First-principles data

According to r2SCAN meta-GGA, As_Ga near the Al₂O₃/cation-terminated In₀.₅Ga₀.₅As(001) interface (3.1 Å deep in In₀.₅Ga₀.₅As, measured from interface 1 (upper cation-terminated (001) face of In₀.₅Ga₀.₅As against Al₂O₃), 4 As neighbours) (remark: one site in one model; one charge is only metastable; the same calculation in HSE06 missed its lab check) has a thermodynamic charge-state transition energy (+2/+1) from the valence band top of In₀.₅Ga₀.₅As of -0.02 eV.